First-principles data

| Crystal | Symmetry | System | Theory | Minimum MLIP antisite pair formation energy (cells relaxed with the MLIP, not with DFT) [eV] | Energy above the parent crystal of the most favorable other chemical ordering, from a machine-learning interatomic potential in cells optimized by it and not by DFT (smallest cells, or any if clearly below the parent) [meV per atom] |
|---|---|---|---|---|---|
| AgSbTe2 | R-3m | pair: Ag Sb | a learned potential | 0.26 | 12 |
| AlNiSc₄ | F4̄3m | pair: Al Ni | a learned potential | 0.74 | 19 |